compound  symmetry  functional  bulk modulus [GPa]
Ti4SiC2  No. 63  r²SCAN  189
Ti3NiIr2In2Ga  Amm2  r²SCAN  168